Computed values

Within PBEsol, Pb2HfZrO6 (R-3) (remark: doubtful: the cell and its end members may not have kept one structure) is found to have a ΔE_mix vs. R-3c PbZrO3 and R-3c PbHfO3 of -0.116 meV per atom.